In2Na2O3Se (space group Imm2)
functional: MACE-MPA-0 (machine-learned potential)
average volume per atom: 17.2 Å³/atom

MnIn3Sr2O8 (space group P2_1)
functional: r2SCAN meta-GGA
net magnetic moment μ: 0.29 μB per atom